Simulation summary

Within r2SCAN, Bi2Si2O7 (C2/m) (+1% biaxial strain in the (001) plane) is found to have a mean electron effective mass of 0.75 m_e. Within r2SCAN+D3(BJ), S4 Ta1 Y1 (#10) is found to have a mean electron effective mass of 0.43 m_e.